When a Tc-on-Zr substitution (Tc(Zr)) in monoclinic O2Zr (charge -3, spin 1, about C1 symmetry, nucleus: Zr with 7 O at 2.05 to 2.29 Å, 3.19 Å from the atom with the most spin) is calculated with DD-PBE0 on HSE06 geometries (remark: hardly checked against measurements for such a metal; this charge is never the stable one; the ground state is unsure; the isotropic part lacks core polarization), the ⁹¹Zr anisotropic hyperfine coupling constant b (A∥ = a + 2b) is 0.35 MHz.